With DFT-PBEsol, we obtain for BaMg2As2 [P-3m1] (on the lattice of BaMg2Sb2) an average nearest-neighbour interatomic distance of 2.932 Å and a ⟨d⟩ from the As site to its 4 NNs of 2.850 Å.

Calculations on anti-La2O3-type Mg3Sb2 (under biaxial strain of -3% in the (0001) plane) with DFT-PBEsol (remark: doubtful: the gap is so narrow that the bands may be inverted) yield an effective mass of electrons of 0.28 m_0.

With DFT-PBEsol, we obtain for Cd3HgS4 [No. 215] a theoretical density of 5.534 g/cm3, an average nearest-neighbour interatomic distance of 2.529 Å, a cell length a of 5.847 Å, an average bond length from Hg to its 4 closest atoms of 2.549 Å and an average bond length from Cd to its 4 closest atoms of 2.526 Å.

With DFT-r2SCAN, we obtain for TiMoN [No. 109] a bulk modulus B of 232 GPa.